Relaxed structures from a DFT study of the aqueous cleavage of the Si-H bond of SiH2(OH)-H by HF; 3 further explicit waters

They can include metastable forms and fragments. Learned potentials proposed many of the starting structures.

The reactants' complex (1 F, 11 H, 4 O and 1 Si atoms, singlet), relaxed in B3LYP-D4 in a continuum of water:
17
pbc="F F F"
O -0.951 0.871 -0.534
Si -1.909 1.136 -1.858
H -3.246 1.644 -1.458
F 0.759 -2.302 1.751
O 2.62 -0.937 1.088
O 1.768 1.076 -0.419
O -1.598 -1.057 1.17
H -1.212 0.159 0.122
H -1.212 2.151 -2.679
H -2.092 -0.11 -2.646
H 3.055 -0.543 1.862
H 1.559 -1.707 1.478
H 2.312 -0.167 0.521
H 0.783 1.018 -0.498
H 2.1 1.003 -1.327
H -0.769 -1.519 1.427
H -1.966 -0.716 2

The products' complex (1 F, 11 H, 4 O and 1 Si atoms, singlet), relaxed in B3LYP-D4 in a continuum of water:
17
pbc="F F F"
O -1.11 -0.044 -0.248
Si -1.75 -0.09 -1.742
H 1.383 -0.823 -2.646
F -3.313 0.365 -1.676
O 1.778 0.492 2.234
O 0.053 2.042 0.806
O 0.657 -1.74 1.069
H -0.723 0.805 0.14
H -1.755 -1.485 -2.209
H -1.104 0.865 -2.661
H -0.043 -1.253 0.578
H 1.371 -1.147 -1.957
H 2.705 0.56 1.958
H 0.72 1.576 1.376
H -0.507 2.543 1.419
H 1.457 -0.366 1.86
H 0.181 -2.3 1.7

An intermediate (1 F, 11 H, 4 O and 1 Si atoms, singlet), relaxed in B3LYP-D4 in a continuum of water:
17
pbc="F F F"
O -0.998 -0.631 0.471
Si 0.735 -1.39 1.901
H -0.219 -0.831 2.877
F 1.975 -1.87 2.912
O 0.803 1.721 -1.899
O -0.162 -0.836 -2.069
O -0.613 2.116 0.438
H -1.859 -1.056 0.613
H 0.363 -2.679 1.289
H 1.441 -0.431 1.034
H 0.292 1.975 -1.091
H 0.492 2.319 -2.595
H 0.244 0.068 -2.105
H -0.754 -0.799 -0.483
H 0.581 -1.453 -2.152
H -1.442 2.606 0.328
H -0.881 1.173 0.529

An intermediate (1 F, 11 H, 4 O and 1 Si atoms, singlet), relaxed in B3LYP-D4 in a continuum of water:
17
pbc="F F F"
O 0.088 1.109 -0.371
Si 1.193 0.622 -1.801
H 0.2 1.154 -2.777
F 2.23 0.078 -3.126
O -2.099 -0.328 -0.093
O -1.251 -1.307 2.038
O 0.731 0.189 1.999
H 0.566 0.594 1.085
H 1.09 -0.772 -1.291
H 2.268 1.533 -1.312
H -1.681 -0.987 1.121
H -1.296 0.256 -0.282
H -2.159 -0.95 -0.835
H -0.349 -0.735 2.096
H -1.011 -2.247 1.948
H -0.106 2.058 -0.342
H 1.585 -0.267 1.943
